Relaxed structures from a DFT study of interstitial Ag in B4C (Cm)

They can include metastable forms and reference structures, such as a clean host or a free molecule. Learned potentials proposed many of the starting structures, and made any amorphous part.

A periodic cell (1 Ag, 96 B and 24 C atoms, charge +3), relaxed in HSE06 with forces of up to 0.27 eV/Å left:
121
Lattice="-4.8622 0 8.8409 -8.7521 -5.594 -0.0004 8.7521 -5.594 0.0004" pbc="T T T"
B 0.883 -9.761 0.513
B -3.493 -6.973 0.508
B 0.887 -7.047 0.512
B 5.159 -6.94 0.503
B -3.592 -4.268 0.498
B 0.897 -4.175 0.52
B 5.261 -4.239 0.508
B 0.899 -1.442 0.519
B -1.985 -9.303 1.327
B -1.984 -7.507 1.324
B -6.345 -6.501 1.335
B 2.365 -6.509 1.328
B -6.387 -4.706 1.325
B 2.407 -4.713 1.334
B -2.096 -3.811 1.261
B -2.096 -1.807 1.261
B -0.559 -10.274 1.417
B -4.928 -7.494 1.42
B 3.751 -7.493 1.401
B -0.559 -6.529 1.418
B -0.584 -4.758 1.379
B -5.001 -3.717 1.401
B 3.824 -3.716 1.423
B -0.582 -0.858 1.383
B 5.243 -6.96 2.249
B -3.509 -4.252 2.246
B 0.951 -9.768 2.265
B -7.704 -7.011 2.307
B -3.416 -6.982 2.253
B 0.951 -7.037 2.263
B 1.047 -4.197 2.311
B 5.336 -4.23 2.253
Ag -0.707 -2.809 2.552
B -2.533 -8.403 2.771
B -6.916 -5.58 2.791
B 1.835 -5.63 2.791
B -4.31 -8.402 2.886
B -8.715 -5.591 2.887
B 0.036 -5.619 2.888
B -4.472 -2.809 2.886
B -2.771 -2.809 2.89
C 1.085 -8.402 3.082
C -3.307 -5.615 3.079
C 5.445 -5.598 3.083
C 1.193 -2.803 3.183
B -4.648 -5.593 3.55
B -0.26 -8.403 3.552
B 4.103 -5.617 3.551
C -1.597 -8.403 4.07
C -5.978 -5.59 4.084
C 2.773 -5.621 4.084
C -1.932 -2.818 4.204
B -6.613 -8.403 4.405
C -4.973 -8.401 4.407
C -9.473 -5.604 4.354
B -2.449 -5.624 4.4
C -0.723 -5.602 4.354
B 6.306 -5.594 4.401
B -6.827 -2.811 4.418
C -5.119 -2.809 4.398
B 0.41 -2.788 4.74
B -1.556 -9.768 4.92
B -1.552 -7.038 4.918
B 2.807 -6.977 4.947
B -5.855 -6.927 4.946
B 2.892 -4.286 4.946
B -5.944 -4.235 4.946
B -1.64 -4.167 4.938
B -1.638 -1.463 4.941
B -8.867 -6.579 5.667
B -0.038 -6.479 5.722
B -8.79 -4.736 5.719
B -0.118 -4.64 5.667
B -2.981 -10.294 5.847
B -4.39 -9.312 5.768
B -7.295 -7.498 5.846
B -4.386 -7.501 5.768
B 1.364 -7.488 5.842
B -7.389 -3.722 5.843
B -4.448 -3.711 5.77
B 1.449 -3.704 5.845
B -4.447 -1.914 5.767
B -2.979 -6.515 5.85
B -3.034 -4.713 5.861
B -3.031 -0.91 5.862
B -5.816 -6.96 6.703
B -1.452 -7.013 6.666
B 2.876 -6.986 6.694
B 2.93 -4.251 6.701
B -10.209 -4.198 6.67
B -5.876 -4.225 6.693
B -1.514 -4.176 6.696
B -1.517 -1.442 6.696
B -4.97 -8.402 7.221
B -9.349 -5.645 7.187
B -0.592 -5.567 7.183
B -4.999 -2.809 7.218
B -6.753 -8.402 7.346
B -11.148 -5.606 7.322
B -2.398 -5.606 7.319
B -6.805 -2.809 7.324
C -1.338 -8.397 7.469
C -5.728 -5.603 7.514
C 3.023 -5.608 7.512
C -1.358 -2.809 7.506
B -2.68 -8.401 7.971
B -7.067 -5.579 8.015
B 1.685 -5.632 8.016
B -2.704 -2.809 7.992
C -4.02 -8.404 8.492
C -8.424 -5.618 8.478
C 0.328 -5.592 8.478
C -4.041 -2.808 8.507
C -7.502 -8.402 8.807
B -0.519 -8.402 8.815
C -11.871 -5.607 8.809
B -4.836 -5.612 8.818
C -3.117 -5.603 8.808
C -7.541 -2.81 8.813
B -0.482 -2.81 8.829
B -4.838 -0.009 8.818

A periodic cell (1 Ag, 96 B and 24 C atoms, charge +2, net moment 1 μB), relaxed in HSE06 with forces of up to 0.18 eV/Å left:
121
Lattice="-4.8622 0 8.8409 -8.7521 -5.594 -0.0004 8.7521 -5.594 0.0004" pbc="T T T"
B 0.888 -9.75 0.514
B 0.891 -7.058 0.513
B -3.502 -6.971 0.512
B 5.157 -6.942 0.511
B -3.592 -4.268 0.508
B 0.904 -4.195 0.514
B 5.252 -4.24 0.511
B 0.905 -1.423 0.515
B -2.11 -3.835 1.232
B -2.111 -1.783 1.232
B -1.993 -9.297 1.325
B -1.993 -7.511 1.322
B -6.346 -6.49 1.338
B 2.374 -6.526 1.338
B -6.379 -4.69 1.336
B 2.406 -4.725 1.337
B -0.556 -10.252 1.416
B -4.935 -7.493 1.425
B 3.771 -7.503 1.433
B -0.556 -6.552 1.417
B -0.594 -4.807 1.366
B -4.981 -3.707 1.434
B 3.817 -3.717 1.427
B -0.594 -0.808 1.368
B 0.953 -9.76 2.27
B -7.697 -6.997 2.313
B -3.421 -6.981 2.257
B 0.953 -7.045 2.268
B 5.279 -6.975 2.278
B -3.472 -4.236 2.275
B 1.052 -4.214 2.314
B 5.331 -4.23 2.256
Ag -0.643 -2.806 2.25
B -2.542 -8.402 2.773
B -6.913 -5.57 2.795
B 1.838 -5.641 2.794
B -4.324 -8.403 2.894
B -8.713 -5.58 2.893
B 0.038 -5.631 2.892
B -4.392 -2.809 2.925
B -2.649 -2.807 2.901
C 1.089 -8.402 3.097
C -3.3 -5.616 3.086
C 5.45 -5.595 3.088
C 1.176 -2.809 3.179
B -0.258 -8.404 3.566
B -4.641 -5.6 3.562
B 4.109 -5.61 3.563
C -1.602 -8.403 4.067
C -5.975 -5.59 4.086
C 2.775 -5.621 4.087
C -1.579 -2.811 4.215
B -6.673 -8.402 4.415
C -5.003 -8.401 4.409
C -9.463 -5.586 4.375
B -2.444 -5.62 4.409
C -0.71 -5.624 4.375
B 6.309 -5.595 4.41
B -6.807 -2.811 4.422
C -5.091 -2.809 4.413
B 0.136 -2.813 4.487
B -1.561 -9.759 4.93
B -1.557 -7.047 4.928
B -5.901 -6.942 4.941
B 2.85 -4.27 4.941
B 2.818 -6.975 4.954
B -5.932 -4.238 4.953
B -1.591 -4.198 4.958
B -1.59 -1.424 4.959
B -8.84 -6.497 5.713
B -0.043 -6.514 5.746
B -8.796 -4.701 5.745
B -0.089 -4.718 5.708
B -4.421 -9.311 5.767
B -7.373 -7.508 5.813
B -4.42 -7.499 5.766
B 1.374 -7.497 5.847
B -7.378 -3.714 5.848
B -4.434 -3.71 5.78
B 1.379 -3.698 5.815
B -4.434 -1.912 5.778
B -2.997 -10.288 5.852
B -2.995 -6.518 5.853
B -3.02 -4.713 5.859
B -3.018 -0.907 5.86
B -1.475 -9.776 6.681
B -5.861 -6.969 6.694
B -1.472 -7.028 6.677
B 2.882 -6.983 6.701
B -5.87 -4.229 6.7
B -1.496 -4.191 6.696
B 2.889 -4.242 6.693
B -1.498 -1.425 6.695
B -5.008 -8.402 7.212
B -9.354 -5.613 7.196
B -0.599 -5.598 7.193
B -4.993 -2.808 7.226
B -6.8 -8.403 7.32
B -11.147 -5.599 7.322
B -2.396 -5.613 7.32
B -6.804 -2.809 7.323
C -1.365 -8.399 7.497
C -5.736 -5.613 7.514
C 3.015 -5.599 7.513
C -1.346 -2.809 7.498
B -2.713 -8.403 7.968
B -7.072 -5.581 8.027
B 1.681 -5.63 8.027
B -2.692 -2.808 7.975
C -4.049 -8.403 8.483
C -8.433 -5.612 8.487
C 0.32 -5.598 8.487
C -4.024 -2.808 8.509
B -4.834 -11.178 8.812
C -7.516 -8.402 8.803
B -0.525 -8.403 8.83
C -11.865 -5.592 8.81
B -4.832 -5.631 8.812
C -3.111 -5.618 8.809
C -7.564 -2.809 8.796
B -0.489 -2.809 8.832

The host's own cell (12 B and 3 C atoms), relaxed in DD-RSH-CAM with the lattice held:
15
Lattice="-2.4311 0 4.4205 -4.3761 -2.797 -0.0002 4.3761 -2.797 0.0002" pbc="T T T"
B 0.872 -4.158 0.523
B 0.872 -1.436 0.523
B -1.997 -3.697 1.342
B -1.997 -1.897 1.342
B -0.571 -4.685 1.431
B -0.571 -0.909 1.431
B 0.946 -4.17 2.273
B 0.946 -1.424 2.273
B -2.555 -2.797 2.791
B -4.353 -2.797 2.906
C 1.077 -2.797 3.097
B -0.268 -2.797 3.573
C -1.609 -2.797 4.081
C -5.077 -2.797 4.397
B -2.431 0 4.419

A periodic cell (1 Ag, 96 B and 24 C atoms, charge +3), relaxed in DD-RSH-CAM with forces of up to 0.25 eV/Å left:
121
Lattice="-4.8622 0 8.8409 -8.7521 -5.594 -0.0004 8.7521 -5.594 0.0004" pbc="T T T"
B 0.882 -9.76 0.513
B -3.494 -6.972 0.508
B 0.887 -7.049 0.511
B 5.158 -6.938 0.502
B -3.593 -4.27 0.498
B 0.896 -4.173 0.52
B 5.26 -4.241 0.508
B 0.898 -1.444 0.52
B -1.985 -9.303 1.327
B -1.984 -7.507 1.324
B -6.345 -6.502 1.335
B 2.366 -6.51 1.327
B -6.387 -4.706 1.324
B 2.407 -4.712 1.334
B -2.096 -3.813 1.26
B -2.096 -1.806 1.259
B -0.56 -10.272 1.416
B -4.929 -7.493 1.42
B 3.75 -7.492 1.4
B -0.56 -6.531 1.417
B -0.586 -4.758 1.378
B -5.002 -3.717 1.401
B 3.823 -3.717 1.423
B -0.584 -0.857 1.382
B 5.244 -6.959 2.249
B -3.508 -4.253 2.246
B 0.952 -9.766 2.265
B -7.703 -7.012 2.308
B -3.416 -6.98 2.253
B 0.951 -7.038 2.263
B 1.048 -4.195 2.312
B 5.337 -4.232 2.254
Ag -0.706 -2.809 2.554
B -2.533 -8.403 2.773
B -6.916 -5.58 2.792
B 1.835 -5.63 2.792
B -4.311 -8.402 2.888
B -8.716 -5.592 2.888
B 0.035 -5.618 2.889
B -4.473 -2.809 2.888
B -2.772 -2.809 2.89
C 1.087 -8.402 3.082
C -3.306 -5.615 3.079
C 5.446 -5.597 3.083
C 1.197 -2.803 3.181
B -4.647 -5.593 3.55
B -0.26 -8.403 3.551
B 4.104 -5.617 3.551
C -1.597 -8.403 4.069
C -5.978 -5.589 4.084
C 2.772 -5.622 4.083
C -1.94 -2.818 4.207
B -6.612 -8.403 4.403
C -4.972 -8.401 4.406
C -9.473 -5.603 4.352
B -2.449 -5.624 4.398
C -0.723 -5.603 4.351
B 6.306 -5.594 4.399
B -6.827 -2.811 4.417
C -5.12 -2.809 4.397
B 0.411 -2.788 4.74
B -1.557 -9.767 4.92
B -1.553 -7.039 4.917
B 2.807 -6.976 4.947
B -5.855 -6.925 4.945
B 2.891 -4.288 4.945
B -5.944 -4.237 4.946
B -1.639 -4.166 4.937
B -1.638 -1.465 4.94
B -8.867 -6.579 5.667
B -0.037 -6.48 5.722
B -8.79 -4.735 5.718
B -0.117 -4.64 5.667
B -2.982 -10.293 5.847
B -4.389 -9.312 5.768
B -7.294 -7.497 5.848
B -4.385 -7.501 5.768
B 1.363 -7.487 5.842
B -7.39 -3.722 5.844
B -4.448 -3.712 5.77
B 1.449 -3.705 5.847
B -4.447 -1.914 5.766
B -2.98 -6.516 5.85
B -3.035 -4.713 5.86
B -3.031 -0.91 5.862
B -5.815 -6.959 6.704
B -1.451 -7.015 6.666
B 2.877 -6.984 6.695
B 2.931 -4.252 6.702
B -10.208 -4.197 6.67
B -5.876 -4.227 6.693
B -1.513 -4.174 6.696
B -1.516 -1.444 6.696
B -4.97 -8.402 7.222
B -9.349 -5.644 7.189
B -0.592 -5.567 7.184
B -4.998 -2.809 7.219
B -6.753 -8.402 7.349
B -11.149 -5.606 7.324
B -2.399 -5.605 7.321
B -6.805 -2.809 7.326
C -1.337 -8.397 7.469
C -5.727 -5.602 7.514
C 3.024 -5.608 7.512
C -1.358 -2.809 7.507
B -2.679 -8.401 7.971
B -7.066 -5.579 8.016
B 1.686 -5.632 8.017
B -2.704 -2.809 7.993
C -4.019 -8.404 8.491
C -8.424 -5.618 8.477
C 0.327 -5.592 8.478
C -4.041 -2.808 8.507
C -7.502 -8.402 8.806
B -0.518 -8.402 8.814
C -11.872 -5.607 8.808
B -4.836 -5.613 8.816
C -3.118 -5.603 8.807
C -7.54 -2.81 8.812
B -0.482 -2.81 8.828
B -4.838 -0.008 8.817

A periodic cell (1 Ag, 96 B and 24 C atoms, charge +1), relaxed in DD-RSH-CAM with forces of up to 0.16 eV/Å left:
121
Lattice="-4.8622 0 8.8409 -8.7521 -5.594 -0.0004 8.7521 -5.594 0.0004" pbc="T T T"
B 0.863 -9.724 0.507
B 0.863 -7.057 0.507
B 5.255 -6.955 0.513
B -3.402 -6.935 0.466
B 5.355 -4.252 0.463
B -3.496 -4.233 0.514
B 0.839 -4.196 0.492
B 0.841 -1.396 0.493
B -1.945 -9.277 1.322
B -1.946 -7.506 1.32
B -6.318 -6.303 1.282
B 2.442 -4.893 1.276
B -6.39 -4.606 1.346
B 3.977 -3.958 1.346
B -2.001 -3.699 1.34
B -2 -1.898 1.337
B -0.559 -10.251 1.412
B 3.814 -7.495 1.422
B -4.779 -7.23 1.351
B 2.36 -6.587 1.351
B -0.561 -6.525 1.414
B -0.591 -4.705 1.415
B -4.939 -3.69 1.424
B -0.591 -0.883 1.418
Ag 2.399 -2.801 1.738
B 0.927 -9.734 2.267
B 0.926 -7.045 2.267
B 5.32 -6.963 2.264
B -7.907 -6.943 2.314
B -3.359 -6.941 2.26
B -3.432 -4.222 2.264
B 0.841 -4.24 2.317
B 5.394 -4.246 2.259
B -2.515 -8.39 2.775
B 1.803 -5.636 2.783
B -6.949 -5.548 2.784
B -2.58 -2.795 2.785
B -4.269 -8.39 2.892
B -8.752 -5.55 2.905
B -0.001 -5.635 2.906
B -4.358 -2.795 2.893
C 1.071 -8.39 3.105
C -3.273 -5.587 3.101
C 5.479 -5.599 3.103
C 0.949 -2.794 3.214
B -4.632 -5.589 3.55
B -0.264 -8.392 3.596
B 4.12 -5.597 3.552
B -0.383 -2.795 3.653
C -1.605 -8.391 4.085
C -5.98 -5.588 4.055
C 2.771 -5.597 4.054
C -1.711 -2.796 4.114
C -5.063 -8.39 4.375
B -11.177 -5.596 4.425
C -9.462 -5.582 4.393
B -2.425 -5.593 4.425
C -0.711 -5.605 4.393
B -6.8 -2.797 4.411
C -5.077 -2.797 4.381
B 1.922 -2.796 4.461
B -1.563 -9.748 4.943
B -5.93 -6.95 4.924
B -1.563 -7.033 4.943
B 2.824 -6.954 4.929
B -5.93 -4.232 4.928
B 2.82 -4.236 4.923
B -1.574 -4.161 4.956
B -1.573 -1.432 4.956
B -4.421 -9.292 5.739
B -4.419 -7.495 5.738
B -8.805 -4.695 5.75
B -4.428 -3.699 5.749
B -4.425 -1.9 5.747
B -2.999 -10.272 5.847
B 1.378 -7.477 5.842
B -8.805 -6.497 5.757
B -3.001 -6.506 5.848
B -0.054 -6.496 5.752
B -0.051 -4.695 5.755
B -7.377 -3.705 5.844
B -7.369 -7.475 5.862
B -3.006 -4.69 5.86
B 1.381 -3.706 5.864
B -3.007 -0.899 5.863
B -1.481 -9.758 6.687
B -5.844 -6.965 6.67
B -1.482 -7.023 6.686
B 2.9 -6.964 6.677
B -5.856 -4.222 6.676
B -1.483 -4.176 6.698
B 2.906 -4.22 6.669
B -1.484 -1.416 6.698
B -4.972 -8.39 7.182
B -9.359 -5.587 7.205
B -0.606 -5.599 7.205
B -4.995 -2.797 7.191
B -6.744 -8.389 7.311
B -11.159 -5.575 7.321
B -2.406 -5.611 7.321
B -6.782 -2.795 7.319
C -1.342 -8.39 7.512
C -5.702 -5.602 7.49
C 3.053 -5.583 7.489
C -1.327 -2.796 7.522
B -7.053 -5.559 7.93
B 1.702 -5.63 7.928
B -2.704 -2.796 7.896
B -2.692 -8.389 7.972
C -4.039 -8.389 8.471
C -8.379 -5.566 8.464
C 0.376 -5.62 8.462
C -4.039 -2.794 8.469
B -4.869 -11.163 8.821
B -9.164 -8.393 8.817
C -7.45 -8.389 8.784
C -11.896 -5.559 8.797
B -4.868 -5.619 8.821
C -3.144 -5.628 8.796
B -9.228 -2.798 8.829
C -7.504 -2.796 8.812

A periodic cell (1 Ag, 96 B and 24 C atoms, net moment 1 μB), relaxed in DD-RSH-CAM with forces of up to 0.17 eV/Å left:
121
Lattice="-4.8622 0 8.8409 -8.7521 -5.594 -0.0004 8.7521 -5.594 0.0004" pbc="T T T"
B 4.371 -8.379 0.006
B 0.847 -9.728 0.517
B 0.827 -7.07 0.517
B -3.39 -6.909 0.478
B 5.249 -6.948 0.524
B -3.51 -4.219 0.524
B 0.807 -4.198 0.501
B 5.288 -4.242 0.515
B 0.836 -1.405 0.504
B -1.964 -9.272 1.324
B -1.972 -7.493 1.335
B -4.791 -7.134 1.324
B -6.346 -6.31 1.293
B 2.339 -4.937 1.316
B -2.015 -3.695 1.34
B -2.006 -1.898 1.333
B -0.575 -10.255 1.422
B 3.8 -7.485 1.448
B 2.305 -6.625 1.374
B -0.597 -6.525 1.423
B -0.615 -4.707 1.42
B -6.406 -4.601 1.356
B -4.948 -3.683 1.443
B -0.594 -0.888 1.427
B 3.927 -4.306 1.58
Ag 2.509 -2.853 1.722
B -3.304 -9.88 2.31
B 0.91 -9.74 2.278
B 0.875 -7.058 2.283
B -3.394 -6.926 2.273
B 5.334 -6.942 2.282
B -3.438 -4.213 2.277
B 0.84 -4.244 2.305
B 0.87 -1.365 2.299
B -2.528 -8.387 2.783
B 1.743 -5.66 2.824
B -6.958 -5.55 2.793
B -2.577 -2.788 2.793
B -4.281 -8.387 2.937
B -8.758 -5.564 2.917
B -0.031 -5.635 2.919
B -4.353 -2.783 2.908
C 1.058 -8.402 3.119
C -3.269 -5.574 3.12
C 5.551 -5.618 3.137
B 4.088 -5.388 3.121
C 0.972 -2.793 3.179
B -4.638 -5.607 3.532
B -0.274 -8.394 3.612
B -0.36 -2.798 3.636
C 2.829 -5.584 3.988
C -1.616 -8.388 4.097
C -5.981 -5.589 4.058
C -1.687 -2.795 4.119
C -5.059 -8.383 4.404
B 1.961 -8.377 4.414
C -9.46 -5.589 4.417
B -2.436 -5.587 4.446
C -0.729 -5.605 4.41
C -5.07 -2.786 4.386
B 1.925 -2.799 4.453
B -2.431 -0.019 4.454
B -5.939 -6.952 4.934
B 2.861 -6.915 4.892
B 2.825 -4.255 4.898
B -5.929 -4.227 4.93
B -1.567 -9.751 4.956
B -1.575 -7.033 4.959
B -1.578 -4.158 4.971
B -1.564 -1.434 4.978
B -4.422 -1.893 5.75
B -4.432 -9.297 5.751
B -4.434 -7.496 5.763
B 1.39 -7.459 5.83
B -8.804 -6.493 5.777
B -0.059 -6.496 5.764
B -8.803 -4.689 5.763
B -0.059 -4.699 5.765
B -7.375 -3.692 5.844
B -4.432 -3.694 5.758
B 1.375 -3.715 5.849
B -3.005 -10.274 5.859
B -7.379 -7.481 5.859
B -3.014 -6.501 5.868
B -3.011 -4.683 5.876
B -3.006 -0.901 5.88
B -1.486 -9.755 6.699
B -5.866 -6.97 6.682
B -1.493 -7.019 6.701
B 2.9 -6.954 6.667
B -5.861 -4.217 6.677
B -1.486 -4.172 6.715
B 2.89 -4.228 6.663
B -1.486 -1.412 6.716
B -4.999 -8.4 7.192
B -9.361 -5.579 7.218
B -0.615 -5.598 7.22
B -5.001 -2.791 7.192
B -6.778 -8.404 7.313
B -11.163 -5.573 7.334
B -2.419 -5.608 7.34
B -6.787 -2.786 7.314
C -1.363 -8.386 7.531
C -5.722 -5.598 7.49
C 3.035 -5.586 7.499
C -1.337 -2.792 7.542
B -2.715 -2.798 7.917
B -2.716 -8.392 7.985
B -7.062 -5.558 7.965
B 1.689 -5.605 7.965
C -4.066 -8.399 8.477
C 0.358 -5.608 8.479
C -8.392 -5.542 8.475
C -4.05 -2.799 8.481
B -4.879 -11.168 8.828
C -7.507 -8.391 8.792
B -9.18 -8.326 8.833
C -11.909 -5.558 8.806
B -4.899 -5.624 8.827
C -3.178 -5.642 8.809
C -7.516 -2.788 8.812

A periodic cell (1 Ag, 96 B and 24 C atoms, charge -1), relaxed in DD-RSH-CAM with forces of up to 0.15 eV/Å left:
121
Lattice="-4.8622 0 8.8409 -8.7521 -5.594 -0.0004 8.7521 -5.594 0.0004" pbc="T T T"
B 0.028 -5.621 0.017
B 4.372 -2.801 0.009
B 5.296 -6.953 0.439
B 0.885 -9.75 0.526
B -3.513 -6.953 0.533
B 0.9 -7.046 0.544
B -3.499 -4.248 0.492
B 0.888 -4.17 0.516
B 5.234 -4.242 0.543
B 0.895 -1.435 0.504
B -1.952 -1.9 1.245
B 3.858 -7.454 1.297
B -6.359 -6.49 1.334
B -6.362 -4.694 1.336
B 2.392 -4.705 1.344
B -1.977 -3.723 1.283
B -0.568 -10.282 1.427
B -2.022 -9.314 1.367
B -4.947 -7.482 1.437
B -2.006 -7.501 1.358
B -0.556 -6.52 1.448
B 2.408 -6.493 1.352
B -0.553 -4.701 1.417
B -4.935 -3.693 1.374
B 3.797 -3.704 1.443
B -0.545 -0.912 1.399
B 5.41 -6.932 2.15
B -3.416 -4.219 2.231
B 0.964 -1.424 2.246
B 0.954 -9.766 2.273
B -3.453 -6.96 2.296
B 0.966 -7.028 2.29
B 5.265 -4.265 2.316
B 0.962 -4.181 2.26
B -2.468 -2.776 2.652
B -4.347 -2.705 2.692
B -2.573 -8.406 2.797
B -6.938 -5.607 2.788
B 1.824 -5.579 2.827
B -4.365 -8.398 2.923
B -8.729 -5.598 2.885
B 0.035 -5.606 2.899
C 1.093 -8.403 3.111
C 5.306 -5.662 3.101
C -3.356 -5.576 3.13
C 1.181 -2.796 3.061
B -0.15 -2.792 3.497
B -0.244 -8.404 3.594
B 3.909 -6.133 3.643
B -4.691 -5.463 3.734
C -5.15 -2.07 3.931
C -1.465 -2.776 4.008
C -1.6 -8.407 4.066
C -6.059 -5.665 4.091
C 2.671 -5.457 4.151
B -6.798 -8.372 4.44
C -5.07 -8.389 4.42
C -9.474 -5.597 4.367
B -2.418 -5.633 4.421
C -0.692 -5.621 4.387
B 6.25 -5.609 4.385
B -6.642 -2.793 4.363
Ag -3.417 -3.043 4.693
B -1.574 -9.772 4.909
B -1.544 -7.062 4.933
B -1.47 -4.207 4.931
B -1.517 -1.403 4.918
B -5.934 -6.974 4.959
B 2.698 -6.789 4.988
B -5.953 -4.361 5.032
B 2.81 -4.175 4.951
B -8.813 -4.696 5.716
B -3.002 -10.262 5.838
B -4.433 -9.292 5.771
B -4.425 -7.507 5.775
B 1.36 -7.515 5.844
B -8.797 -6.49 5.761
B -0.044 -6.53 5.758
B -0.021 -4.718 5.77
B -7.375 -3.732 5.814
B -7.376 -7.477 5.874
B -2.975 -6.558 5.859
B 1.377 -3.686 5.874
B -4.514 -1.706 5.859
B -3.011 -0.844 5.903
B -2.992 -4.823 5.969
B -4.56 -4.078 6.005
B -1.476 -9.769 6.657
B -5.86 -6.987 6.712
B -1.461 -7.047 6.684
B 2.829 -6.968 6.723
B -1.455 -4.203 6.704
B 2.89 -4.216 6.701
B -1.476 -1.42 6.682
B -6.001 -4.288 6.779
B -4.985 -8.398 7.226
B -9.353 -5.589 7.192
B -0.581 -5.618 7.204
B -5.012 -2.844 7.202
B -6.787 -8.395 7.347
B -11.136 -5.573 7.323
B -6.803 -2.821 7.319
B -2.356 -5.643 7.363
C -1.339 -8.415 7.481
C 3.031 -5.58 7.541
C -1.357 -2.807 7.511
C -5.737 -5.675 7.59
B -2.682 -8.406 7.976
B -7.076 -5.589 8.02
B 1.693 -5.565 7.994
B -2.706 -2.808 7.992
C -4.017 -8.393 8.504
C -8.431 -5.604 8.487
C 0.352 -5.574 8.476
C -4.046 -2.804 8.494
C -7.516 -8.396 8.835
B -13.589 -5.591 8.833
C -11.865 -5.586 8.809
C -3.108 -5.613 8.832
B -9.208 -2.804 8.775
C -7.505 -2.812 8.76

A periodic cell (1 Ag, 96 B and 24 C atoms, charge -2, net moment 1 μB), relaxed in DD-RSH-CAM with forces of up to 0.15 eV/Å left:
121
Lattice="-4.8622 0 8.8409 -8.7521 -5.594 -0.0004 8.7521 -5.594 0.0004" pbc="T T T"
B -4.404 -8.378 0.029
B -0.032 -5.604 0.012
C -2.718 -2.834 0.035
B 4.343 -8.372 0.073
B 0.912 -9.754 0.495
B -3.513 -6.954 0.541
B 0.853 -7.028 0.53
B 0.834 -4.164 0.531
B 0.915 -1.475 0.505
B 5.126 -6.909 0.61
B 5.138 -4.262 0.578
B -3.541 -4.224 0.582
B -6.349 -6.505 1.35
B -0.55 -10.3 1.362
B -2.043 -9.327 1.354
B -2.02 -7.513 1.353
B -0.601 -6.508 1.444
B 2.346 -6.49 1.376
B -6.36 -4.696 1.36
B -0.615 -4.689 1.45
B 2.343 -4.684 1.371
B -2.044 -3.684 1.395
B -2.051 -1.877 1.374
B -0.543 -0.928 1.386
B -4.943 -7.466 1.456
B 3.749 -7.49 1.509
B -4.973 -3.704 1.483
B 3.758 -3.677 1.481
B 0.933 -9.783 2.23
B 0.951 -1.439 2.248
B -3.438 -6.966 2.29
B 0.917 -7.017 2.276
B -3.471 -4.207 2.325
B 0.904 -4.179 2.288
B 5.257 -6.92 2.385
B 5.252 -4.251 2.356
B -2.585 -8.401 2.806
B -6.936 -5.61 2.764
B 1.822 -5.593 2.819
B -2.604 -2.767 2.842
B -4.373 -8.377 2.919
B -8.709 -5.596 2.858
B -0.006 -5.595 2.926
C 1.009 -8.43 3.044
B -4.427 -2.808 2.956
C -3.331 -5.592 3.122
C 1.04 -2.794 3.1
C 5.353 -5.565 3.26
B -0.318 -8.349 3.534
B -4.683 -5.611 3.584
B -0.3 -2.768 3.598
C -1.625 -8.316 4.085
C 2.671 -5.655 4.133
C -6.034 -5.63 4.067
C -1.636 -2.752 4.122
B 4.191 -5.772 4.298
B -2.291 -11.085 4.393
B 1.792 -8.465 4.409
C -5.095 -8.365 4.379
B -2.469 -5.563 4.439
C -0.743 -5.57 4.429
C -9.388 -5.55 4.364
C -5.245 -2.904 4.386
B 1.929 -2.809 4.414
B -1.443 -9.664 4.95
B -5.965 -6.969 4.935
B -6.017 -4.292 4.926
B 2.784 -4.251 4.925
B -1.623 -6.991 4.967
B 2.467 -6.998 4.956
B -1.591 -4.125 4.974
B -1.519 -1.367 4.968
B -4.391 -9.22 5.721
B -4.465 -7.451 5.745
B -8.754 -4.725 5.745
B -4.835 -2.079 5.718
B -8.759 -6.493 5.78
B -0.146 -6.504 5.806
B -0.077 -4.688 5.803
B -4.536 -3.763 5.774
C -4.212 -0.73 5.753
B -2.825 -10.08 5.86
B 1.167 -7.614 5.872
B -7.376 -7.501 5.86
B -3.061 -6.464 5.861
B -3.059 -4.659 5.86
B -7.427 -3.794 5.851
B 1.375 -3.711 5.862
B -2.755 -0.617 5.915
B -5.807 -9.785 6.623
B -1.359 -9.67 6.704
B 2.613 -7.141 6.692
B -10.181 -6.956 6.72
B -5.882 -6.987 6.694
B -1.563 -6.98 6.72
B -5.948 -4.296 6.706
B -1.534 -4.134 6.711
B 3.614 -5.731 6.992
B -4.982 -8.376 7.184
B -9.275 -5.548 7.229
B -5.141 -2.878 7.213
B -6.776 -8.423 7.327
B -2.481 -5.565 7.336
B -0.698 -5.572 7.264
B -10.992 -5.477 7.371
B -6.925 -2.898 7.363
C -5.748 -5.647 7.528
C -1.389 -2.749 7.543
C -1.326 -8.338 7.56
B -2.69 -8.38 7.976
B -7.073 -5.589 8.026
B -2.755 -2.794 7.965
Ag 1.976 -5.593 8.28
C -4.03 -8.377 8.484
C -4.1 -2.828 8.458
C -8.395 -5.573 8.56
C -0.011 -5.593 8.646
B -13.4 -5.637 8.689
C -7.536 -8.389 8.829
C -11.764 -5.564 8.829
C -3.175 -5.584 8.835
